Relaxed structures from a DFT study of these cases:
- an O vacancy with added NH near the interface of amorphous HfO2 on amorphous In2O3
- an O vacancy near the interface of amorphous HfO2 on amorphous In2O3

They can include metastable forms and reference structures, such as a clean host or a free molecule. Learned potentials proposed many of the starting structures, and made any amorphous part.

A periodic cell (HHf40In52NO157, charge +4, net moment 2 μB), relaxed in r2SCAN:
251
Lattice="11 0 0 0 11 0 0 0 26.2338" pbc="T T T"
Hf 5.371 5.499 0.204
O 5.796 9.432 0.158
O 9.485 7.158 0.26
Hf 7.613 8.044 0.261
O 10.87 4.521 0.388
O 3.676 6.484 0.439
O 0.956 0.784 0.535
In 9.761 0.178 0.706
O 7.665 0.798 0.749
In 1.656 5.652 0.765
O 2.628 3.656 0.924
O 2.692 9.697 1.093
In 0.673 2.839 1.329
In 5.646 0.324 1.35
In 4.191 8.288 1.381
O 3.711 1.276 1.528
O 6.252 7.197 1.54
O 8.593 9.312 1.629
O 9.814 1.971 1.905
In 10.654 8.338 1.876
In 7.844 2.876 2.03
O 5.45 4.621 1.986
O 1.472 7.333 2.093
In 2.057 0.162 2.45
O 6.026 2.009 2.603
In 4.127 3.068 2.65
O 0.927 4.806 2.825
O 0.108 10.198 2.998
O 8.088 4.728 3.101
O 1.277 1.979 3.235
O 5.508 10.169 3.171
In 7.411 9.296 3.311
In 6.195 6.032 3.393
O 4.213 7.469 3.388
In 10.043 5.358 3.549
O 9.988 7.459 3.701
In 2.289 6.483 3.791
In 10.199 1.513 3.957
O 8.159 2.054 4.086
O 3.437 4.539 4.1
O 7.087 7.619 4.362
O 2.583 10.596 4.486
In 6.243 1.001 4.583
O 4.262 2.032 4.619
In 1.538 3.618 4.582
O 10.374 3.511 4.799
In 4.155 9.078 4.821
O 7.809 10.503 4.926
In 0.687 9.605 4.988
O 2.168 8.094 5.243
In 8.041 3.777 5.296
O 6.24 5.112 5.356
O 1.259 5.608 5.512
In 8.835 7.574 5.543
O 10.652 0.499 5.691
O 9.132 5.551 5.654
In 4.68 3.746 5.803
In 3.137 0.903 6.129
O 5.011 10.707 6.108
O 6.599 2.487 6.211
O 1.776 2.595 6.387
O 10.263 8.903 6.424
O 4.53 7.951 6.628
In 8.926 10.585 6.655
In 10.734 4.879 6.824
In 2.568 6.77 6.933
O 7.505 7.935 7.111
O 4.074 5.233 7.21
In 5.917 6.38 7.171
O 4.145 2.368 7.471
In 0.295 1.651 7.558
O 1.837 10.964 7.644
O 9.783 3.181 7.657
In 5.635 9.43 7.826
In 5.991 1.506 7.95
O 1.455 5.058 8.111
O 7.351 10.841 8.072
O 10.067 0.152 8.39
O 1.531 7.76 8.428
In 2.92 3.694 8.531
O 9.78 6.027 8.462
In 0.394 9.456 8.544
O 7.157 5.214 8.605
O 4.683 0.004 9.034
In 8.153 7.292 9.027
O 5.91 7.764 9.075
O 1.498 2.22 9.383
In 8.998 4.05 9.412
In 0.576 6.249 9.549
In 2.681 0.423 9.634
O 9.604 8.83 9.612
O 6.484 2.357 9.762
In 8.607 10.909 9.971
O 4.007 4.334 10.133
In 6.036 4.416 10.196
O 1.366 10.021 10.443
O 9.415 1.927 10.637
O 10.674 4.628 10.588
O 6.672 10.062 10.903
In 5.528 0.853 10.961
O 7.911 7.382 11.148
In 5.685 8.034 11.13
In 0.414 2.752 11.162
O 7.908 4.335 11.289
O 3.597 7.447 11.253
O 3.553 1.172 11.431
O 0.595 7.128 11.424
O 5.753 5.914 11.719
In 9.754 8.26 11.71
In 2.048 8.644 11.846
In 3.684 5.438 11.947
O 9.093 10.272 11.978
O 1.932 4.247 12.069
In 8.34 2.619 12.407
O 6.777 1.24 12.559
In 0.164 5.413 12.731
In 7.659 5.947 12.705
O 0.958 1.497 12.855
In 2.991 2.41 13.067
O 10.277 3.567 13.052
O 4.56 3.748 13.152
O 5.894 8.669 13.19
In 7.248 10.285 13.15
O 9.53 6.801 13.319
O 0.257 9.035 13.293
In 10.492 10.97 13.293
O 3.199 9.128 13.531
O 9.209 1.472 14.041
O 7.292 3.578 14.206
O 3.908 6.2 14.217
O 6.676 6.124 14.55
O 1.623 3.761 14.624
O 0.772 6.369 14.581
Hf 4.629 8.138 14.633
O 8.761 9.272 14.64
O 3.572 1.108 14.713
Hf 0.102 2.554 14.697
Hf 5.463 4.367 14.787
In 2.26 10.427 14.793
Hf 10.497 7.978 15.022
O 6.814 0.299 15.174
O 0.461 0.427 15.2
Hf 2.359 5.489 15.447
Hf 7.89 2.178 15.573
O 9.713 3.531 15.745
O 1.325 8.682 15.74
O 6.225 8.475 15.886
O 3.711 3.978 15.954
O 3.844 9.72 16.111
Hf 4.885 0.621 16.235
O 5.884 2.597 16.218
O 9.264 6.508 16.22
Hf 7.201 6.843 16.416
Hf 8.042 10.026 16.407
O 9.055 0.807 16.601
O 3.524 7.079 16.607
O 5.718 5.43 16.723
O 10.111 9.394 16.844
O 0.947 2.191 16.897
H 4.207 6.55 17.062
Hf 10.944 0.464 17.286
Hf 9.373 4.719 17.277
O 1.768 5.071 17.367
Hf 2.669 3.115 17.462
O 8.022 3.194 17.478
Hf 2.323 8.591 17.474
O 6.203 10.732 17.566
O 3.554 1.065 17.741
O 7.892 8.367 17.76
Hf 6.252 3.968 17.974
O 1.518 10.4 18.099
O 7.661 5.612 18.222
O 0.684 7.494 18.162
O 4.483 3.234 18.497
O 8.621 10.399 18.74
O 10.581 4.463 18.79
Hf 9.923 8.572 18.792
Hf 6.718 9.629 19.094
O 10.584 1.345 19.159
O 4.141 5.641 19.31
Hf 1.091 5.825 19.315
O 3.279 8.908 19.292
O 2.104 3.514 19.476
Hf 3.098 10.918 19.487
N 3.17 6.314 19.627
O 5.979 7.846 19.553
O 9.123 7.101 19.856
O 6.253 4.295 20.072
Hf 0.203 2.984 20.204
Hf 7.174 6.289 20.227
O 5.034 10.321 20.229
O 10.474 9.749 20.316
Hf 9.098 0.512 20.419
Hf 4.199 3.468 20.468
O 7.271 1.657 20.583
O 3.764 1.517 20.717
O 0.57 7.332 20.698
O 7.389 10.168 20.977
O 0.338 4.865 21.151
Hf 4.617 8.237 21.212
O 1.933 10.667 21.187
O 9.568 2.436 21.321
O 8.525 5.035 21.252
Hf 5.775 0.667 21.648
O 5.522 6.518 21.583
Hf 7.521 3.396 21.781
O 3.231 4.534 21.843
Hf 9.911 6.469 21.848
Hf 0.904 8.988 21.777
O 1.104 2.389 21.947
O 7.871 7.49 21.942
O 5.443 2.743 22.137
O 2.871 7.982 22.15
O 9.393 0.045 22.369
O 10.037 8.468 22.711
O 4.225 10.911 22.721
Hf 2.482 1.023 22.82
Hf 8.111 9.471 22.765
Hf 1.368 4.375 22.994
O 5.758 8.748 22.964
O 6.561 4.757 23.129
O 0.596 6.348 23.237
Hf 10.223 1.696 23.339
O 6.791 0.135 23.458
O 8.215 2.647 23.5
Hf 4.505 4.383 23.509
Hf 6.684 6.733 23.487
O 0.831 0.512 23.831
O 3.007 2.771 23.758
O 9.127 6.182 23.863
O 1.195 8.912 23.86
O 10.786 3.571 23.97
O 4.736 6.365 24.148
Hf 2.669 7.23 24.138
O 2.622 5.17 24.34
Hf 4.966 10.22 24.512
O 8.023 8.631 24.593
Hf 10.488 7.717 24.717
O 3.143 0.377 24.852
O 9.34 0.974 25.021
O 3.516 8.864 24.986
Hf 7.422 1.688 25.127
In 9.335 4.626 25.257
O 4.984 3.809 25.401
O 5.472 1.057 25.497
O 6.972 6.327 25.504
Hf 1.7 10.117 25.537
O 1.21 7.172 25.613
In 3.546 2.242 25.819
O 10.758 9.443 26.105
O 7.856 3.444 26.156

A periodic cell (HHf40In52NO157, charge +6), relaxed in r2SCAN:
251
Lattice="11 0 0 0 11 0 0 0 26.2338" pbc="T T T"
O 6.058 9.551 0.041
Hf 5.391 5.559 0.163
O 3.616 6.445 0.328
O 9.539 7.164 0.301
Hf 7.613 8.12 0.291
O 1.008 0.792 0.493
O 10.855 4.514 0.46
In 9.773 0.155 0.722
O 7.687 0.832 0.792
In 1.646 5.628 0.809
O 2.611 3.649 0.918
O 2.786 9.793 1.095
In 0.685 2.796 1.289
In 5.652 0.339 1.378
O 3.725 1.306 1.543
O 6.109 7.304 1.474
In 3.9 8.131 1.508
O 8.646 9.315 1.657
O 9.843 1.946 1.902
In 10.732 8.325 1.884
In 7.874 2.878 2.025
O 5.418 4.688 1.959
O 1.686 7.433 2.079
In 2.092 0.201 2.479
O 6.038 2.054 2.6
In 4.147 3.108 2.64
O 0.977 4.918 2.847
O 0.161 10.197 2.972
O 8.093 4.75 3.061
O 1.283 2.01 3.221
O 5.519 10.214 3.196
In 7.418 9.359 3.314
In 6.173 6.08 3.358
In 10.043 5.347 3.518
O 4.239 7.43 3.489
O 10.183 7.445 3.731
In 2.264 6.488 3.86
In 10.211 1.537 3.964
O 8.179 2.089 4.079
O 3.45 4.547 4.102
O 7.241 7.597 4.239
O 2.596 10.606 4.492
In 6.246 1.036 4.574
O 4.259 2.044 4.607
In 1.57 3.623 4.578
O 10.417 3.533 4.772
In 4.153 9.103 4.849
O 7.825 10.549 4.921
In 0.7 9.608 4.979
In 8.023 3.818 5.263
O 6.241 5.147 5.315
O 2.177 8.112 5.28
In 8.905 7.572 5.512
O 9.155 5.547 5.637
O 1.31 5.597 5.561
O 10.672 0.499 5.677
In 4.692 3.763 5.787
In 3.151 0.916 6.128
O 5.029 10.729 6.102
O 6.601 2.525 6.188
O 1.783 2.605 6.398
O 10.29 8.908 6.43
O 4.553 7.966 6.627
In 8.943 10.584 6.644
In 10.759 4.857 6.805
In 2.6 6.776 6.965
O 7.534 7.933 7.049
In 5.941 6.388 7.126
O 4.101 5.239 7.212
O 4.167 2.365 7.449
In 0.305 1.635 7.55
O 1.848 10.943 7.629
O 9.805 3.173 7.658
In 5.659 9.446 7.801
In 6.013 1.502 7.91
O 7.367 10.841 8.042
O 1.466 5.048 8.124
O 10.081 0.142 8.384
O 9.804 6.03 8.435
In 2.913 3.663 8.486
O 1.572 7.76 8.472
In 0.407 9.443 8.524
O 7.18 5.215 8.564
O 4.696 0.001 9.005
In 8.18 7.298 8.968
O 5.947 7.763 9.022
O 1.515 2.184 9.367
In 9.001 4.092 9.364
In 0.585 6.237 9.541
In 2.691 0.38 9.61
O 9.616 8.826 9.595
O 6.528 2.345 9.721
In 8.614 10.897 9.956
O 4.026 4.268 10.089
In 6.052 4.393 10.133
O 1.362 10 10.462
O 10.671 4.609 10.575
O 9.453 1.837 10.687
O 6.712 10.093 10.84
In 5.544 0.864 10.913
In 5.745 8.03 11.049
In 0.412 2.719 11.111
O 7.935 7.335 11.101
O 7.918 4.306 11.246
O 3.656 7.443 11.331
O 3.563 1.083 11.415
O 0.608 7.091 11.432
O 5.759 5.891 11.66
In 9.755 8.238 11.664
In 2.058 8.61 11.836
In 3.691 5.375 11.859
O 1.942 4.183 12.02
O 9.064 10.23 12.007
In 8.349 2.608 12.379
O 6.756 1.278 12.547
In 0.179 5.363 12.693
In 7.642 5.899 12.665
O 0.972 1.489 12.838
In 3.004 2.383 12.977
O 10.259 3.548 13.039
O 4.627 3.644 13.056
O 5.956 8.703 13.068
In 7.242 10.338 13.131
In 10.517 10.991 13.206
O 9.505 6.766 13.293
O 0.201 9.015 13.259
O 3.179 8.967 13.621
O 9.201 1.459 14.058
O 3.859 5.979 14.089
O 7.318 3.696 14.208
O 6.49 6.269 14.436
Hf 4.751 7.862 14.372
O 3.602 1.074 14.607
O 1.587 3.767 14.575
O 0.748 6.35 14.557
Hf 0.088 2.544 14.682
Hf 5.402 4.355 14.706
In 2.266 10.439 14.684
O 8.645 9.152 14.766
Hf 10.376 7.885 14.918
O 6.83 0.348 15.145
O 0.45 0.402 15.168
Hf 2.329 5.456 15.407
Hf 7.896 2.252 15.558
O 9.711 3.559 15.748
O 1.137 8.73 15.707
O 3.688 3.931 15.879
O 5.944 8.424 15.88
Hf 4.881 0.669 16.163
O 5.879 2.637 16.198
O 9.18 6.508 16.157
O 3.431 7.178 16.312
O 3.594 9.935 16.329
Hf 7.132 6.913 16.369
Hf 8.005 10.12 16.443
O 5.68 5.483 16.644
O 9.02 0.887 16.689
O 0.931 2.214 16.811
H 4.144 6.75 16.821
O 10.017 9.582 17.019
Hf 2.25 8.712 17.24
Hf 10.942 0.483 17.253
Hf 9.345 4.753 17.27
Hf 2.649 3.109 17.414
O 1.842 5.104 17.426
O 7.995 3.257 17.479
O 6.16 10.754 17.484
O 3.623 1.244 17.691
O 7.752 8.429 17.728
Hf 6.216 4.066 17.93
O 0.454 7.565 18.096
O 7.606 5.683 18.2
O 1.538 10.394 18.203
O 4.397 3.542 18.492
O 10.632 4.506 18.744
Hf 9.794 8.644 18.843
O 2.921 7.395 18.962
O 8.334 10.35 19.028
O 10.557 1.382 19.111
N 3.745 6.428 19.131
Hf 6.43 9.601 19.06
Hf 0.99 6.022 19.235
Hf 2.985 0.277 19.439
O 2.156 2.811 19.476
O 5.933 7.793 19.646
O 3.163 5.506 19.728
O 4.369 9.911 19.695
O 9.166 7.051 19.862
O 6.215 4.354 20.078
Hf 0.253 3.011 20.202
Hf 7.19 6.304 20.257
O 10.465 9.81 20.314
Hf 9.163 0.57 20.382
Hf 4.222 3.463 20.487
O 7.28 1.555 20.67
O 0.641 7.407 20.733
O 4.005 1.463 20.784
O 0.453 4.887 21.072
O 6.614 9.95 21.143
O 1.927 10.725 21.16
O 9.597 2.469 21.307
O 8.54 5.06 21.309
Hf 4.879 8.441 21.566
O 5.597 6.571 21.723
Hf 5.776 0.753 21.827
Hf 7.567 3.393 21.808
Hf 0.954 9.037 21.832
O 3.241 4.427 21.88
Hf 9.949 6.51 21.875
O 1.096 2.377 21.999
O 7.916 7.544 21.962
O 5.491 2.804 22.19
O 3.017 8.031 22.189
O 9.233 0.058 22.321
O 4.272 10.623 22.63
O 10.084 8.506 22.699
Hf 2.49 0.966 22.846
Hf 8.06 9.46 22.842
Hf 1.365 4.373 22.999
O 6.636 4.684 23.203
O 0.578 6.314 23.23
Hf 10.213 1.698 23.343
O 5.951 8.656 23.355
O 6.769 0.176 23.55
O 8.227 2.582 23.484
Hf 6.828 6.622 23.543
Hf 4.539 4.357 23.55
O 0.817 0.435 23.773
O 3.049 2.712 23.776
O 9.111 6.207 23.863
O 1.261 8.874 23.893
O 10.772 3.564 23.992
O 4.841 6.295 24.246
Hf 2.719 7.214 24.23
O 2.655 5.155 24.299
Hf 5.016 10.195 24.629
Hf 10.477 7.778 24.749
O 8.332 8.738 24.672
O 3.179 0.349 24.78
O 9.363 0.966 25.034
O 3.56 8.836 25.095
Hf 7.439 1.701 25.179
In 9.357 4.695 25.32
O 5.003 3.808 25.434
O 5.462 1.096 25.542
O 7.089 6.345 25.566
O 1.199 7.124 25.626
Hf 1.741 10.129 25.562
In 3.561 2.239 25.836
O 7.888 3.461 26.149
O 10.832 9.446 26.141

A periodic cell (HHf40In52NO157, charge +5, net moment 1 μB), relaxed in r2SCAN:
251
Lattice="11 0 0 0 11 0 0 0 26.2338" pbc="T T T"
O 6.024 9.544 0.049
Hf 5.386 5.562 0.176
O 9.53 7.184 0.308
Hf 7.61 8.127 0.289
O 3.62 6.445 0.37
O 1.007 0.804 0.486
O 10.843 4.527 0.459
In 9.764 0.166 0.7
O 7.681 0.837 0.771
In 1.642 5.639 0.794
O 2.606 3.654 0.929
O 2.774 9.795 1.086
In 0.677 2.807 1.286
In 5.652 0.338 1.369
O 3.721 1.304 1.549
O 6.118 7.309 1.495
In 3.916 8.153 1.502
O 8.636 9.331 1.658
O 9.836 1.949 1.893
In 10.723 8.336 1.877
In 7.865 2.88 2.011
O 5.427 4.684 1.972
O 1.668 7.439 2.081
In 2.081 0.202 2.47
O 6.035 2.05 2.595
In 4.144 3.11 2.639
O 0.971 4.92 2.844
O 0.154 10.205 2.98
O 8.09 4.747 3.062
O 1.275 2.011 3.218
O 5.515 10.215 3.195
In 7.413 9.353 3.315
In 6.171 6.082 3.364
In 10.038 5.353 3.511
O 4.231 7.437 3.487
O 10.159 7.452 3.724
In 2.259 6.491 3.85
In 10.207 1.531 3.955
O 8.175 2.083 4.069
O 3.444 4.548 4.103
O 7.22 7.604 4.262
O 2.594 10.608 4.488
In 6.244 1.033 4.569
O 4.26 2.045 4.605
In 1.561 3.626 4.574
O 10.406 3.531 4.764
In 4.152 9.103 4.851
O 7.822 10.545 4.923
In 0.699 9.612 4.981
In 8.026 3.812 5.256
O 6.241 5.145 5.319
O 2.175 8.113 5.279
In 8.9 7.573 5.515
O 9.152 5.548 5.633
O 1.299 5.6 5.555
O 10.667 0.502 5.676
In 4.69 3.763 5.785
In 3.149 0.916 6.124
O 5.027 10.727 6.103
O 6.601 2.521 6.185
O 1.78 2.601 6.389
O 10.288 8.91 6.428
O 4.553 7.964 6.629
In 8.943 10.585 6.645
In 10.751 4.859 6.807
In 2.597 6.771 6.959
In 5.942 6.385 7.136
O 7.536 7.93 7.06
O 4.099 5.239 7.208
O 4.164 2.366 7.446
In 0.306 1.634 7.55
O 9.802 3.167 7.648
O 1.847 10.943 7.627
In 5.662 9.443 7.807
In 6.009 1.501 7.909
O 7.367 10.843 8.041
O 1.466 5.042 8.118
O 10.081 0.14 8.387
O 9.802 6.021 8.437
In 2.915 3.663 8.493
O 1.56 7.753 8.456
In 0.407 9.442 8.532
O 7.182 5.21 8.567
O 4.698 0.001 9.004
In 8.182 7.288 8.979
O 5.947 7.76 9.029
O 1.514 2.183 9.365
In 9.003 4.055 9.376
In 0.585 6.231 9.539
In 2.693 0.379 9.613
O 9.617 8.825 9.599
O 6.526 2.347 9.716
In 8.613 10.902 9.961
O 4.032 4.277 10.084
In 6.057 4.394 10.143
O 1.376 9.989 10.457
O 10.673 4.603 10.57
O 9.438 1.873 10.656
O 6.714 10.091 10.84
In 5.548 0.866 10.919
In 0.418 2.717 11.122
O 7.935 7.344 11.108
In 5.736 8.029 11.06
O 7.92 4.31 11.254
O 3.645 7.432 11.282
O 3.565 1.097 11.407
O 0.606 7.092 11.422
O 5.763 5.892 11.664
In 9.76 8.241 11.675
In 2.066 8.599 11.846
In 3.696 5.372 11.865
O 1.943 4.188 12.008
O 9.079 10.241 12.005
In 8.36 2.614 12.394
O 6.777 1.272 12.536
In 0.179 5.363 12.687
In 7.65 5.907 12.67
O 0.964 1.482 12.832
In 3.001 2.372 13
O 10.267 3.55 13.044
O 4.632 3.629 13.048
O 5.95 8.704 13.078
In 7.251 10.331 13.14
In 10.522 10.972 13.24
O 9.513 6.766 13.294
O 0.225 9.004 13.263
O 3.192 8.931 13.624
O 9.218 1.463 14.062
O 3.886 5.975 14.075
O 7.337 3.682 14.206
O 6.507 6.269 14.437
Hf 4.77 7.854 14.416
O 0.761 6.335 14.537
O 3.606 1.026 14.591
O 1.617 3.734 14.554
Hf 0.098 2.534 14.694
Hf 5.424 4.344 14.699
In 2.275 10.38 14.725
O 8.691 9.163 14.751
Hf 10.406 7.879 14.942
O 6.853 0.332 15.133
O 0.464 0.382 15.17
Hf 2.343 5.445 15.39
Hf 7.912 2.244 15.577
O 1.159 8.691 15.729
O 9.729 3.559 15.769
O 3.714 3.915 15.861
O 6.009 8.427 15.882
Hf 4.886 0.631 16.153
O 5.902 2.616 16.197
O 9.203 6.498 16.172
O 3.449 7.152 16.308
O 3.631 9.884 16.334
Hf 7.159 6.893 16.389
Hf 8.021 10.1 16.445
O 5.731 5.434 16.617
O 9.038 0.873 16.676
O 0.941 2.195 16.787
H 4.05 6.704 16.935
O 10.036 9.565 17.013
Hf 10.955 0.468 17.262
Hf 9.376 4.749 17.305
Hf 2.264 8.664 17.306
Hf 2.654 3.109 17.389
O 1.822 5.06 17.355
O 8.013 3.251 17.502
O 6.185 10.75 17.47
O 3.629 1.225 17.644
O 7.775 8.415 17.739
Hf 6.219 4.043 17.932
O 0.463 7.555 18.11
O 7.611 5.675 18.218
O 1.564 10.401 18.214
O 4.407 3.463 18.5
O 10.685 4.521 18.762
Hf 9.822 8.626 18.847
O 2.911 7.41 18.943
N 3.8 6.343 18.978
O 8.358 10.374 18.98
O 10.528 1.389 19.096
Hf 6.455 9.64 19.075
Hf 1.134 6.041 19.277
Hf 2.952 0.403 19.443
O 2.11 2.627 19.419
O 3.134 5.431 19.722
O 5.907 7.847 19.661
O 4.486 10.141 19.791
O 9.101 7.098 19.886
O 6.195 4.377 20.084
Hf 0.249 3.018 20.191
Hf 7.155 6.334 20.26
O 10.455 9.827 20.317
Hf 9.143 0.578 20.37
Hf 4.228 3.561 20.495
O 7.259 1.573 20.64
O 0.587 7.424 20.733
O 3.912 1.556 20.887
O 0.499 4.889 21.075
O 6.702 9.963 21.159
O 1.919 10.732 21.152
O 9.592 2.476 21.292
O 8.523 5.069 21.297
Hf 4.847 8.451 21.549
Hf 5.722 0.743 21.749
O 5.58 6.589 21.727
Hf 7.553 3.397 21.808
Hf 0.93 9.059 21.819
O 3.231 4.427 21.941
Hf 9.925 6.525 21.861
O 1.086 2.39 22.006
O 7.9 7.543 21.986
O 5.506 2.803 22.197
O 2.994 8.036 22.186
O 9.231 0.075 22.318
O 4.259 10.609 22.623
O 10.062 8.52 22.701
Hf 2.499 0.986 22.827
Hf 8.048 9.482 22.834
Hf 1.36 4.383 23.007
O 6.621 4.699 23.206
O 0.562 6.325 23.233
Hf 10.22 1.701 23.324
O 5.927 8.666 23.345
O 6.738 0.207 23.519
O 8.241 2.612 23.484
Hf 6.805 6.638 23.548
Hf 4.53 4.35 23.577
O 0.819 0.439 23.761
O 3.039 2.715 23.807
O 9.102 6.212 23.87
O 1.239 8.881 23.884
O 10.77 3.562 24.001
Hf 2.699 7.222 24.206
O 2.631 5.164 24.336
O 4.821 6.297 24.257
Hf 5.007 10.205 24.611
Hf 10.462 7.779 24.741
O 8.308 8.748 24.677
O 3.177 0.348 24.769
O 9.351 0.962 25.013
Hf 7.428 1.698 25.149
O 3.543 8.837 25.081
In 9.353 4.673 25.294
O 5.455 1.097 25.544
O 4.995 3.809 25.463
Hf 1.733 10.129 25.541
O 7.073 6.358 25.573
O 1.192 7.147 25.626
In 3.547 2.231 25.845
O 7.879 3.459 26.14
O 10.824 9.46 26.138

A periodic cell (HHf40In52NO157, charge +6), relaxed in HSE06:
251
Lattice="11 0 0 0 11 0 0 0 26.2338" pbc="T T T"
O 6.078 9.598 0.054
Hf 5.375 5.601 0.152
O 3.582 6.464 0.306
Hf 7.612 8.15 0.309
O 9.536 7.221 0.355
O 1 0.801 0.517
O 10.85 4.494 0.465
In 9.77 0.161 0.73
O 7.692 0.86 0.804
In 1.628 5.618 0.825
O 2.596 3.651 0.923
O 2.781 9.814 1.121
In 0.683 2.786 1.292
In 5.657 0.373 1.383
O 6.058 7.345 1.464
In 3.847 8.129 1.507
O 3.73 1.333 1.555
O 8.636 9.359 1.687
O 9.849 1.934 1.927
In 10.727 8.338 1.906
In 7.892 2.885 2.01
O 5.39 4.746 1.967
O 1.679 7.428 2.081
In 2.087 0.221 2.491
O 6.046 2.099 2.591
In 4.157 3.144 2.63
O 0.97 4.936 2.853
O 0.19 10.174 2.999
O 8.1 4.759 3.052
O 1.269 2.021 3.231
O 5.538 10.282 3.216
In 6.133 6.153 3.338
In 7.421 9.422 3.341
In 10.041 5.347 3.503
O 4.215 7.489 3.499
O 10.196 7.42 3.735
In 2.241 6.518 3.868
In 10.204 1.593 3.996
O 8.182 2.141 4.079
O 3.434 4.577 4.091
O 7.283 7.624 4.188
O 2.585 10.644 4.516
In 6.231 1.088 4.555
O 4.25 2.098 4.599
In 1.584 3.639 4.564
O 10.446 3.572 4.786
In 4.127 9.152 4.856
O 7.803 10.615 4.938
In 0.694 9.647 5.001
In 7.958 3.889 5.192
O 6.204 5.213 5.285
O 2.16 8.142 5.285
In 8.916 7.564 5.493
O 1.324 5.616 5.566
O 10.644 0.529 5.69
O 9.144 5.542 5.654
In 4.672 3.819 5.773
In 3.141 0.965 6.128
O 5.004 10.787 6.105
O 6.577 2.587 6.155
O 1.754 2.616 6.393
O 10.258 8.94 6.41
O 4.542 8.031 6.628
In 8.923 10.603 6.65
In 10.775 4.843 6.77
In 2.583 6.811 6.96
O 7.535 7.921 7.017
In 5.922 6.447 7.103
O 4.098 5.303 7.192
O 4.162 2.424 7.421
In 0.291 1.638 7.566
O 1.818 10.968 7.643
O 9.847 3.21 7.729
In 6.004 1.518 7.842
In 5.61 9.502 7.812
O 7.338 10.844 8.028
O 1.467 5.067 8.114
O 10.039 0.157 8.406
O 9.817 6.112 8.416
In 2.896 3.675 8.479
O 7.162 5.274 8.546
O 1.533 7.781 8.453
In 0.393 9.474 8.548
In 8.163 7.365 8.938
O 4.653 0.058 8.96
O 5.948 7.825 9.009
In 8.995 4.294 9.284
O 1.509 2.194 9.367
In 0.596 6.241 9.532
In 2.668 0.392 9.621
O 6.551 2.348 9.639
O 9.604 8.853 9.636
In 8.582 10.795 10.004
O 4.038 4.256 10.055
In 6.058 4.366 10.078
O 10.67 4.577 10.532
O 1.377 9.988 10.473
In 5.53 0.921 10.831
O 6.651 10.129 10.787
In 5.725 7.982 11.037
O 9.686 1.394 11.101
In 0.449 2.723 11.128
O 7.929 7.275 11.054
O 7.951 4.228 11.178
O 3.643 7.404 11.348
O 3.574 1.121 11.379
O 0.59 7.076 11.417
O 5.773 5.845 11.591
In 9.722 8.173 11.694
In 3.711 5.333 11.847
In 2.039 8.578 11.845
O 1.946 4.186 11.995
O 8.88 10.03 12.157
In 8.38 2.59 12.394
O 6.723 1.338 12.472
In 7.643 5.831 12.611
In 0.208 5.328 12.681
In 10.467 0.085 12.899
O 1.048 1.476 12.855
In 3.039 2.357 12.998
O 10.297 3.513 13.007
O 4.62 3.646 13.041
O 5.878 8.72 13.021
In 7.061 10.399 13.078
O 0.126 9.068 13.239
O 9.51 6.676 13.256
O 3.118 8.956 13.618
O 9.214 1.432 14.047
O 3.864 5.952 14.081
O 7.346 3.686 14.165
O 6.499 6.276 14.334
Hf 4.71 7.834 14.349
O 0.785 6.312 14.506
O 3.613 1.02 14.583
O 1.617 3.723 14.574
Hf 0.11 2.49 14.678
Hf 5.439 4.35 14.692
In 2.196 10.435 14.66
Hf 10.383 7.797 14.883
O 6.857 0.252 15.101
O 8.482 8.681 15.096
O 0.418 0.392 15.156
Hf 2.345 5.416 15.403
Hf 7.921 2.225 15.541
O 9.712 3.491 15.746
O 1.074 8.703 15.709
O 3.728 3.937 15.891
O 5.839 8.342 15.886
O 5.899 2.594 16.137
Hf 4.866 0.621 16.15
O 9.299 6.395 16.174
Hf 7.249 6.987 16.236
O 3.385 7.177 16.283
O 3.539 9.935 16.304
O 5.817 5.465 16.545
Hf 8.003 10.086 16.49
O 9.008 0.867 16.678
O 0.956 2.212 16.8
H 4.146 6.847 16.782
O 10.007 9.622 17.11
Hf 10.942 0.486 17.234
Hf 2.207 8.713 17.226
Hf 9.357 4.693 17.285
Hf 2.674 3.093 17.412
O 1.85 5.079 17.427
O 7.979 3.217 17.466
O 6.172 10.711 17.462
O 3.654 1.234 17.674
O 7.714 8.402 17.767
Hf 6.237 4.081 17.89
O 0.46 7.577 18.134
O 7.647 5.659 18.2
O 1.544 10.408 18.198
O 4.42 3.548 18.489
O 10.658 4.488 18.76
O 2.928 7.384 18.931
Hf 9.8 8.648 18.886
O 10.543 1.382 19.103
N 3.74 6.428 19.081
Hf 6.397 9.575 19.073
O 8.302 10.322 19.083
Hf 0.998 6.02 19.246
Hf 2.978 0.295 19.442
O 2.172 2.718 19.459
O 3.194 5.526 19.714
O 5.917 7.778 19.713
O 4.366 9.922 19.681
O 9.178 7.039 19.891
O 6.245 4.35 20.067
Hf 0.276 2.989 20.197
Hf 7.219 6.292 20.243
O 10.477 9.816 20.342
Hf 9.169 0.565 20.387
Hf 4.275 3.455 20.482
O 7.299 1.551 20.699
O 4.052 1.456 20.776
O 0.643 7.404 20.755
O 0.499 4.869 21.059
O 6.587 9.935 21.165
O 1.951 10.717 21.181
O 9.623 2.459 21.313
O 8.54 5.07 21.346
Hf 4.907 8.406 21.605
Hf 5.788 0.745 21.832
Hf 7.581 3.391 21.826
O 5.625 6.54 21.763
O 3.269 4.395 21.866
Hf 9.956 6.522 21.9
Hf 0.975 9.028 21.86
O 1.115 2.365 22.003
O 7.93 7.55 21.989
O 5.516 2.807 22.189
O 3.031 8.034 22.227
O 9.235 0.053 22.33
O 10.098 8.501 22.728
O 4.279 10.65 22.666
Hf 2.509 0.971 22.86
Hf 8.064 9.458 22.867
Hf 1.389 4.371 22.977
O 6.658 4.66 23.249
O 0.579 6.293 23.224
Hf 10.23 1.679 23.341
O 5.966 8.651 23.385
O 8.261 2.577 23.494
O 6.779 0.173 23.567
Hf 4.551 4.359 23.551
Hf 6.852 6.602 23.558
O 0.838 0.424 23.781
O 3.072 2.715 23.786
O 9.125 6.2 23.907
O 1.262 8.86 23.931
O 10.804 3.545 23.984
O 2.68 5.165 24.261
O 4.862 6.293 24.269
Hf 2.72 7.217 24.271
Hf 5.021 10.21 24.648
O 8.354 8.753 24.699
O 3.186 0.369 24.809
Hf 10.471 7.786 24.785
O 9.378 0.959 25.043
O 3.558 8.856 25.125
Hf 7.456 1.692 25.179
In 9.399 4.627 25.278
O 5.472 1.118 25.549
O 4.994 3.834 25.451
O 7.082 6.387 25.59
O 1.175 7.081 25.633
Hf 1.743 10.151 25.576
In 3.578 2.26 25.844
O 7.919 3.454 26.143
O 10.848 9.459 26.168
